Computed values

Calculations on Rh3ReAs4 in Pm, monoclinic (under biaxial strain of +2% in the (001) plane) with DFT-r2SCAN yield a longest center-to-vertex distance in the Rh coordination polyhedron of 3.054 Å and a strain perpendicular to the (001) plane of -2.135 %.

With B3PW91, we obtain for Al3Si5N9O in Pbcm, orthorhombic a calculated Eg (direct) of 3.375 eV.

With PET-OMat-S (machine-learned potential), we obtain for Ni6In in R-3, rhombohedral a lowest zone-center optical phonon frequency (negative if imaginary) of 39.78 cm⁻¹.

Calculations on Co3Ga in Pm-3m, cubic (under biaxial strain of -2% in the (001) plane) with OFR2 yield an electronic density of states near the Fermi level (within about 0.2 eV) of 0.981 states/eV per atom, an average vF of 2.148 10⁵ m/s, a spin polarization near the Fermi level of -80.51 %, a largest local spin magnetic moment μ_spin of 1.452 μB, a strain energy of 4.182 meV/atom and a ⟨σ∥⟩ (tension positive) of -3.289 GPa.